Simulation summary

monoclinic C$_{2}$F$_{4}$ (P2$_{1}$/c, monoclinic), at a pressure of 4 GPa; rev-vdW-DF2; V/N 10.3 Å^3/atom
orthorhombic TiNbRh$_{6}$In$_{4}$ (Fmmm, orthorhombic); DFT (r2SCAN); unit cell dimension a 6.235 Å; cell parameter along the b axis 6.242 Å; c lattice constant 20.09 Å; calculated density 10.34 g/cm3; nearest-neighbor distance averaged over all atoms 2.720 Å
NpGa6 (P4/mmm); DFT (r2SCAN); total magnetic moment per atom 0.00 μB/atom
rhombohedral Ti$_{5}$Al$_{2}$C$_{3}$ (R$\bar{3}$m, rhombohedral), +2% strain along the [11$\bar{2}$0] axis, no transverse cell relaxation; hybrid DFT (HSE06); theoretical band-gap energy 0.00 eV